Compound & Symmetry & System & Method & Remark & Result \\
\hline
orthorhombic Hf$_2$O$_6$PbSn & Amm2 & +2% (010) biaxial strain & SevenNet-0 (machine-learned potential) & - & average volume per atom 15 Å^3/atom \\
trigonal Sb$_2$SiZn & P3m1 & - & DFT (PBE) & without LO-TO splitting & highest-frequency Γ mode without LO–TO splitting 340 cm-1 \\